hybrid DFT (HSE06) run on LiSbSe2 [P4/nmm], 2D slab, 1-layer (remark: doubtful: the gap is so narrow that the bands may be crossed or inverted) finished: calculated direct band gap = 0.078 eV